Formula, System, Theory, Remark, Result
α-cristobalite SiO2(101) with 4.9 Q3 silanols (single Si-OH) per nm², "reaction O-SiHMe(OEt)* + O3 → O-SiMe(OEt)(OOOH)* (oxidant's insertion; following O-H* + SiHMe(OEt)2 → O-SiHMe(OEt)* + EtOH; the grafted Si is bonded to one O of the surface), 1.63 nm² surface cell", transition-state theory on rev-vdW-DF2//r²SCAN+rVV10, not checked against measurements; one determinant describes ozone poorly, "log10 of the rate constant of crossing the barrier in s⁻¹ (from the adsorbed state, 300 °C) 10.5; log10 of the rate constant of crossing the barrier in s⁻¹ (from the adsorbed state, 400 °C) 10.7"
amorphous Ga-Zn oxide (Ga:Zn = 1:1), "O atom (bonded to 3 Ga; 3.40 Å from the defect) at interstitial H (charge +1; as a hydroxyl; nearest metals Ga at 2.4 Å, Ga at 2.5 Å, Zn at 2.8 Å, Zn at 2.8 Å and Ga at 3.0 Å)", HSE06 on r²SCAN geometries, such values missed their lab check; a learned potential made the glass, quadrupole coupling C_Q of ¹⁷O 5.18 MHz
amorphous Ga-Zn mixed oxide with a molar Ga-to-Zn ratio of 5:1, "O atom (bonded to 3 Ga; 2.47 Å from the defect) at an O vacancy with two H 2.7 and 4.2 Å away (charge +2; as one H on metal and a hydroxyl; the missing O was bonded to 3 Ga; the metals nearest to the vacant site are Ga at 2.0 Å, Ga at 2.1 Å, Ga at 2.4 Å, Ga at 2.8 Å and Ga at 3.4 Å)", r2SCAN, "not checked against measurements; a learned potential made the glass; without the cell's charged background, about 0.2 eV higher per unit of positive charge; with the core hole its sign may differ", initial-state O 1s binding-energy shift (relative to its element's mean in the defect-free film) -0.20 eV; initial-state O 1s binding-energy shift (relative to the same atom without the defect) -0.54 eV
diamond-cubic germanium, "Pd_Ge, overall spin moment 1 μB when the defect charge is +1, 0 μB when it is 0", HSE06, "the spin is unsure; from an extrapolated curve; such barriers missed their lab check, and real ones can be far lower", classical capture barrier from the configuration-coordinate curves (electron capture at charge +1) 0.74 eV
w-aluminum nitride, "Ga_Al–Zr_Al, charge 0, spin 1/2, about Cs symmetry, nucleus: N with 3 Al at 1.85 to 1.87 Å and 1 Zr at 2.14 Å, 2.14 Å from the atom with the most spin", r²SCAN on HSE06 geometries, in a test radical the isotropic part was over 25% off the all-electron value, isotropic ¹⁴N hyperfine coupling a 1.71 MHz; axial ¹⁴N hyperfine coupling b (A∥ = a + 2b) 1.90 MHz
"hydroxylated monoclinic HfO2(001), with 7.6 bridging OH per nm²", "band of the Hf-Cl stretch of Cl bonded to Hf (mixed with the Hf-O stretch of OH bonded to two Hf; one mode per cell) at the reacting site before the step O-H* + (O)2HfCl2* → (O)3HfCl* + HCl (earlier: HfCl4 binds at O-H and loses Cl as HCl, then the grafted group loses Cl as HCl to another O-H; one surface proton had also moved), 1.1 nm² cell", rev-vdW-DF2, "such values missed their lab check in r2SCAN+rVV10; less sure, as it couples to atoms that were held", harmonic wavenumber 361 cm-1
4H-silicon carbide, "B_Si–Ga_Si, 4H polytype, charge -1, spin 1/2, on the hexagonal site of Si and the hexagonal site of Si, about C1 symmetry, nucleus: Ga with 4 C at 1.98 to 2.15 Å, part of the defect, 2.15 Å from the atom with the most spin", HSE06, the isotropic part lacks core polarization, principal ⁶⁹Ga hyperfine value (smallest in size) -46.1 MHz; principal ⁶⁹Ga hyperfine value (middle in size) -170 MHz; principal ⁶⁹Ga hyperfine value (largest in size) -170 MHz
amorphous Ru50Ti50 with one Ru atom replaced by Zn, arithmetic mean over sites, r2SCAN, this method missed its lab check; a learned potential made the glass; sites were chosen for an easy hop of the host's atom, activation energy of the vacancy hop relative to Ru's own (barrier difference less binding) -0.15 eV